Simulation summary

Formula  Case  Functional  Remark  Shortest adsorbate–surface Mo–Ta distance [Å]
Mo(C6H6)2 on clean Ta-terminated θ-TaN(0001)  coverage 1.12 per nm², intact  vdW-DF2  partly dissociated, with a bond stretched by over 18%; the surface is metastable, as it has a lower form  2.96